Calculated properties

NaNi2S3 (P-3m1) was studied in r2SCAN, where its me* equals 0.58 m_0. Within r2SCAN+rVV10, K₂Tl₂S₃ (C2/m) is found to have a me* of 0.69 m_0. Within HSE06 + spin-orbit coupling, Cu₃AsO₄ (P-43m) is found to have a me* of 0.36 m_0. K₂HgSnSe₄ (I-42m) was studied in r2SCAN+rVV10, where its me* equals 0.40 m_0. La₇YAl₈O₂₄ (Pm-3m) was studied in r2SCAN, where its me* equals 0.58 m_0. Within r2SCAN, DyHoO₂Te (P2₁/m) is found to have a me* of 0.65 m_0. Within r2SCAN+rVV10, Cs2USe3 (Cmcm) is found to have a me* of 8.60 m_0. Within r2SCAN, paracostibite (CoSbS) is found to have a me* of 1.90 m_0.